Computed values

1. TaPt(110) slab (Cmcm), film thickness 10.8 Å: EAM (force field) surface energy per unit area 2.10 J/m^2
2. Sr4Pt2Au (R-3m), (0001) surface, 8.5 Å film: DFT-r2SCAN surface energy per unit area 0.45 J/m^2